Q: What does rSCAN give for SnGeSe2 in Cm?
A: The calculated band gap is 0.34 eV.

Task: estimate the revTPSS result for intermetallic Mg14ZnSn in Amm2.
Answer: calculated band gap 0.00 eV

Task: estimate the DFT-r2SCAN result for TaNbC2 in P4/mmm (-0.75% uniaxial strain along [110]).
Answer: calculated band gap 0.00 eV

Q: What does PBE0@PBE give for defect chalcopyrite mercury selenogallate (+2% biaxial strain in the (001) plane)?
A: The calculated band gap is 2.39 eV.
As measured, unstrained HgGa2Se4 (I-4) has a band gap of 1.95 eV (single crystal, photoelectric measurements).

Q: What does DFT-PBE give for GeSi2 in Cm (+1.6% uniaxial strain along [010], other dimensions held)?
A: The calculated band gap is 0.30 eV.

Task: estimate the DFT-PBE result for the vanadium titanium cobalt silicide VTiCoSi2 in I-4m2.
Answer: calculated band gap 0.00 eV

Q: What does DFT (LDA) give for the scandium indium nitride ScInN2 in C2/m (-0.75% biaxial strain in the (001) plane)?
A: The calculated band gap is 1.38 eV.

Task: estimate the vdW-DF-C09 result for the hafnium tungsten nitride HfW3N4 in Cmmm.
Answer: calculated band gap 0.00 eV